compound, case, method, remark, charge state at the electrode's Fermi level [e], number of Bader electrons that the electrode gains from the defect, "shortest distance across the vacancy, Hf-Hf [Å]"
"O vacancy (V_O) in an MIM stack of monoclinic HfO₂(010) with TiN(001) electrodes, 7.5 more O atoms/nm²", "in m-HfO₂, 10.0 Å from the outermost atomic plane of the electrode at interface 1, coordinated by 3 Hf, 9.4×10¹³ cm⁻²", DFT (r2SCAN), one site in one model; another charge is nearly as low, 1, 0.34, 3.46